DFT results

At the harmonic transition-state theory on RPBE//rev-vdW-DF2 level, the reaction NH* → H* + N* on Al/Ni-terminated NiAl(110) precovered with 10.7 O per nm² (0.94 nm² cell) (remark: the surface itself rearranges) shows a log10 of the backward rate constant in s⁻¹ (300 °C, per site at unit coverages) of 3.9.

At the PBE0-D3(BJ) level, gaseous AsMe2(tBu) shows a dipole moment of 0.99 D, a HOMO energy of -6.35 eV, a calculated HOMO-LUMO gap of 6.14 eV, a zero-point energy of 513.2 kJ/mol, a standard entropy at 298 K of 420 J/(mol K) and a harmonic wavenumber of the strongest infrared band of 3027 cm-1.

According to RPBE//r2SCAN+rVV10, the etch step (*O)3SiF + HF(g) → (*O)2SiF2 + *OH (HF breaking the Si-O back bond, with a neighbouring group of the surface as the proton's relay) on α-cristobalite SiO2(101) with 4.9 Q3 silanols per nm² (1.63 nm² cell) (remark: not checked against measurements) has an adsorption energy before reaction (negative if bound) of -0.36 eV, a reaction energy (from the separated reactants to the product) of 0.57 eV and a reaction energy (from the separated reactants to the product, at the best site found) of -0.07 eV.

According to rev-vdW-DF2, BI* on Mo(321) (remark: this method missed its lab check; some starts fell apart, so it may be short-lived) has a formation energy (against BH3(g), HI(g) and H2(g)) of -2.50 eV.